We ran r²SCAN on a (110)-oriented LaSO surface (space group Cmce) (10.9 Å film) and found that its mean nearest-neighbour (NN) spacing is 2.216 Å, its slab thickness between the outermost nuclei is 9.954 Å and its shortest nearest-neighbor distance is 2.090 Å.